1. W₂Se₃Te, sheet: r2SCAN meta-GGA calculated band gap 1.51 eV
2. sodium telluride (P6₃/mmc, hexagonal): HSE06 hybrid DFT calculated band gap 1.67 eV
3. Pb₂TiSnO₆ (P4mm, tetragonal): DFT-LDA (remark: doubtful: it relaxed to a cell whose proportions differ from the given one's by over 8%) calculated band gap 1.54 eV
4. MgZnF₄ (Cmmm, orthorhombic), +1.5% [010]/[001] shear strain: DFT (PBE) calculated band gap 4.79 eV